First-principles data

B4N2PAs [R3m, #160]; r²SCAN+SOC (remark: doubtful: it includes the strain energy of another functional's geometry); energy of formation -0.16 eV per atom